α-cristobalite SiO2(101) surface with 4.9 single silanol groups per nm², band of the antisymmetric C-H stretch of CH3 bonded to Al (6 modes per cell) at the reacting site after the step O-SiMe3* + [AlMe2(OiPr)]2 → O-Al2Me3(OiPr)2* + SiMe4 (earlier: SiMe3(NMe2) binds at O-H and loses NMe2 as HNMe2), 1.6 nm² cell; r2SCAN+rVV10 (remark: the product may have lower forms); average length of the stretching bonds: 1.097 angstrom; k∥ (Cartesian, interatomic, along the bond): 29.6 eV/Å²